{"formula": "interstitial C at an asymmetric Σ75 (3 -4 0)/(2 -11 10) GB in fcc Rh, 52.2°", "case": "stability rank 73 (of 141 sites, from the most stable down) by ML interatomic potential, 0.92 solute atoms per nm² of area", "xc": "DFT (PBEsol)", "remark": "not checked against measurements", "segregation energy relative to the most stable bulk Rh site (negative = bound) [eV]": 0.01}